Simulation summary

Crystal & System & Theory & Remark & Result \\
\hline
V_O with 2 N substituting for 2 adjacent O, near the amorphous SiO$_2$/amorphous InGaZnO$_4$ interface & 0.8 Å into the amorphous InGaZnO4 from interface 1 & HSE & one site in one model; shallow levels aren't counted; involves a charge at which two N have bonded as N2 or its anion; includes a wider rearrangement of the stack; its depth differs with its charge & q(E$_F$ = E$_{VBM}$), a-InGaZnO$_4$ 6 e \\
interstitial O near the interface of amorphous HfO2 on amorphous InGaZnO4 & 6.1 Å into the amorphous InGaZnO4 from interface 1, bonded to 1 In + 1 O + 1 Zn at charge 0, bonded to 3 Ga + 1 In at charge -2 & HSE & one site in one model; shallow levels aren't counted & q(E$_F$ = E$_{VBM}$), a-InGaZnO$_4$ 0.00 e; stable charge state with the Fermi level at the conduction band minimum of a-InGaZnO$_4$ -2 e \\
O-site N with added F close to the a-Al$_2$O$_3$/a-InGaZnO$_4$ interface & 6.5 Å into the amorphous InGaZnO4 from interface 1 & HISS & one site in one model; shallow levels aren't counted; includes a wider rearrangement of the stack; its depth differs with its charge & q(E$_F$ = E$_{VBM}$), a-InGaZnO$_4$ 6 e \\